Computed values

Task: estimate the DFT-r2SCAN result for La3Pt7Au2 [R-3m].
Answer: interband ε_2 at 0.5 eV 78, interband ε_2 at 0.75 eV 61, interband ε_2 at 1 eV 47, interband ε_2 at 1.25 eV 27, interband ε_2 at 1.5 eV 27 and interband ε_2 at 2 eV 23

Q: What does DFT-r2SCAN give for Rb2PuO2F4 [C2/m]?
A: The b-axis hole mass m_h,b is 29 m_0.

Task: estimate the DFT-r2SCAN result for BaP3 [C2/m, no. 12].
Answer: atomic volume 24.8 Å3/atom

Q: What does DFT-r2SCAN give for ScMoN2 [R-3m, no. 166]?
A: The density of states at the Fermi level is 0.22 per eV per atom.